monoclinic NiSbAs (space group P21/c) was studied in r2SCAN meta-GGA, where its ⟨d⟩ from the Ni site to its 7 NNs equals 2.621 Å.